formula	space group	system	functional	remark	result
TaN	P-6m2	cleavage through a sheet of interstitial B in the (10-10) plane, WC-type structure, 2.95 B per nm² or 1 per 4 primitive cells of the plane, neutral cell, cut between atomic planes 1.70 Å apart, with N outermost on one side and Ta on the other	DFT (r2SCAN)	r2SCAN probably overstates the clean faces' magnetism	normal traction T_n at rigid opening δ = 0.25 Å 52.5 GPa; normal traction T_n at rigid opening δ = 0.45 Å 59.1 GPa; normal traction T_n at rigid opening δ = 0.65 Å 53.0 GPa; normal traction T_n at rigid opening δ = 0.9 Å 36.4 GPa; normal traction T_n at rigid opening δ = 1.4 Å 11.4 GPa; normal traction T_n at rigid opening δ = 2.2 Å 2.06 GPa
copper	Fm-3m	cleavage along a (100) plane doped with Ni at Cu sites, 3.92 Ni atoms/nm² (1 per 4 primitive surface cells), charge-neutral supercell, cleaved between atomic layers 1.79 Å apart	DFT (r2SCAN)	-	normal traction T_n at rigid opening δ = 2.2 Å 5.03 GPa
ruthenium	P63/mmc	cleavage along a (0001) plane doped with Co at Ru sites, 5.26 Co atoms/nm² (1 per 3 primitive surface cells), charge-neutral supercell, cleaved between atomic layers 2.13 Å apart	DFT (r2SCAN)	-	normal traction T_n at rigid opening δ = 2.2 Å 6.97 GPa
cobalt disilicide	Fm-3m	cleavage along a (111) plane doped with Ti at Co sites, fluorite prototype, 2.05 Ti/nm² or 1 per 4 primitive cells in the plane, uncharged cell, cleavage between planes with d = 1.53 Å, Si outermost on both fracture surfaces	DFT (r2SCAN)	-	normal traction T_n at rigid opening δ = 0.25 Å 25.5 GPa; normal traction T_n at rigid opening δ = 0.45 Å 29.6 GPa; normal traction T_n at rigid opening δ = 0.65 Å 27.0 GPa; normal traction T_n at rigid opening δ = 0.9 Å 20.6 GPa; normal traction T_n at rigid opening δ = 1.4 Å 7.87 GPa; normal traction T_n at rigid opening δ = 2.2 Å 1.86 GPa
zirconium disulfide	P-3m1	mode I cleavage on (0001), 1T, cut between planes spaced 2.97 Å apart, S on both fracture faces	r2SCAN+rVV10	-	normal traction T_n at rigid opening δ = 1.05 Å 1.29 GPa; normal traction T_n at rigid opening δ = 1.4 Å 1.03 GPa; normal traction T_n at rigid opening δ = 1.9 Å 0.66 GPa; normal traction T_n at rigid opening δ = 2.6 Å 0.37 GPa; normal traction T_n at rigid opening δ = 3.6 Å 0.20 GPa
rhodium	Fm-3m	cleavage along a (111) plane doped with In at Rh sites, 4.0 In atoms/nm² (1 per 4 primitive surface cells), charge-neutral supercell, cleaved between atomic layers 2.19 Å apart	DFT (r2SCAN)	r2SCAN probably overstates the clean faces' magnetism	normal traction T_n at rigid opening δ = 0.25 Å 26.1 GPa; normal traction T_n at rigid opening δ = 0.45 Å 30.6 GPa; normal traction T_n at rigid opening δ = 0.65 Å 28.8 GPa; normal traction T_n at rigid opening δ = 0.9 Å 23.5 GPa; normal traction T_n at rigid opening δ = 1.4 Å 13.2 GPa; normal traction T_n at rigid opening δ = 2.2 Å 4.39 GPa